Simulation summary

| Crystal | Space group | System | Theory | Remark | Result |
|---|---|---|---|---|---|
| MnMo17N36 | Cm | (111) surface | r2SCAN meta-GGA | may be polar | surface formation energy 2.24 J/m^2 |
| CdGeO3 ilmenite | R-3 | - | r2SCAN meta-GGA | - | electron effective mass for density of states calculations 0.23 m_e; hole density-of-states effective mass 11.22 m_e; minimum CB to CB+1 separation ΔE_min around the CBM 4.20 eV; smallest principal value of the conduction-band effective mass tensor 0.22 m_e; electron effective mass in the heaviest direction 0.24 m_e; energy separation between the CBM and the opposite-spin conduction band edge 0.00 eV |